- Si(111)/Ru$_2$Si interface, with Ir segregated at the interface: r2SCAN meta-GGA interface energy -0.13 J m-2
- Ti$_5$Si$_3$(10-10) deposited on As$_2$Te$_3$(001): r²SCAN+rVV10 shortest nearest-neighbor distance across the interface 2.35 Å, dipole-induced potential shift at the interface -0.43 eV
- RhSb on Si(001): r2SCAN meta-GGA interface energy 0.10 J m-2
- C2/m Ga4GeO8(001) on P-4m2 AlInAs2(100) [zincblende (110)]: r²SCAN+rVV10 work of separation 1.29 J m-2, shortest nearest-neighbor distance across the interface 1.74 Å, dipole-induced potential shift at the interface 0.32 eV